K2Te (Fm-3m) by GW (G0W0 from PBE) => calculated band gap E_g 3.94 eV
Al3ScZn2O8 (R-3m, no. 166) by GGA-PBEsol (remark: without LO-TO splitting) => highest phonon wavenumber at q = 0 (without LO–TO splitting) 710 cm-1
Sn2SiTe4Se2, 2D sheet by GGA-PBEsol => electron work function 5.09 eV
NiAs-type NiTe (P63/mmc), -1.5% biaxial strain in the (0001) plane by LAK => calculated band gap E_g 0.00 eV